Calculated properties

hydrogen fluoride in Cmc21, orthorhombic
functional: PET-MAD-S 1.6+D3(BJ) (machine-learned potential)
remark: doubtful: it relaxed to a cell whose proportions differ from the given one's by over 8%
volume: 8.5 Å³ per atom

HfTiZr2S8 in C2/m, monoclinic
functional: PET-MAD-S 1.6 (machine-learned potential)
formation energy: -1.74 eV per atom